Computed values

1. a free-standing (010) film of 6 cation layers cut from monoclinic (P21/c) HfO2, with 1 HF taken up on each face per 26 Å² cell: r2SCAN+rVV10 (remark: not checked against measurements) surface energy σ (mean of both faces, relative to the crystal and free HF at 0 K) 0.5 J/m², energy with respect to the bulk monoclinic (P21/c) phase and isolated HF at 0 K 142.1 meV per cation, ΔE$_{ads}$ per HF vs. the bare slab (exothermic if negative) -2.101 eV
2. a free-standing (010) film of 8 cation layers cut from monoclinic (P21/c) ZrO2, bare: PBEsol on r2SCAN+rVV10 geometries (remark: not checked against measurements) surface energy σ (mean of both faces) 1.4 J/m², ΔE vs. bulk monoclinic (P21/c) 282.2 meV per cation, magnitude of the vacuum potential step across the slab 0.00 eV
3. NiAl (#221), (6 -1 1) surface, unreconstructed, vicinal to Al-ended (100), second lowest-energy edge termination in PBEsol at midway chemical potentials, whose least coordinated atom is Al with 6 neighbours, stoichiometric: RPBE on rescaled PBEsol geometries (remark: not checked against measurements) surface energy σ (chemical potentials midway between the pure elements' limits) 1.9 J/m²
4. a free-standing (-101) film of 8 cation layers cut from monoclinic (P21/c) Hf0.5Zr0.5O2, Hf and Zr in alternate planes, with 3 HF taken up on each face per 35 Å² cell: one-shot HSE06 on r2SCAN+rVV10 orbitals and geometries (remark: not checked against measurements) surface energy σ (mean of both faces, relative to the crystal and free HF at 0 K) -0.9 J/m², energy with respect to the bulk monoclinic (P21/c) phase and isolated HF at 0 K -247.3 meV per cation, ΔE$_{ads}$ per HF vs. the bare slab (exothermic if negative) -1.690 eV
5. freestanding 8-cation-layer (100) slab cleaved from bulk C2/m β-Ga$_2$O$_3$, indices based on a 12.2 × 3.0 × 5.8 Å unit cell, bare surfaces: PBEsol on r2SCAN+rVV10 geometries (remark: not checked against measurements) surface energy σ (mean of both faces) 0.6 J/m², energy relative to the bulk β (C2/m) phase 81.5 meV per cation, magnitude of the vacuum potential step across the slab 0.00 eV
6. WSi$_2$(102) surface (#139), outer planes as cut: Si/Si/W/Si at depths of 0.0/0.4/0.8/1.2 Å, axes: 3.2 × 3.2 × 7.9 Å: RPBE//rev-vdW-DF2 (remark: not checked against measurements) surface energy σ (at mid-range chemical potentials) 2.3 J/m²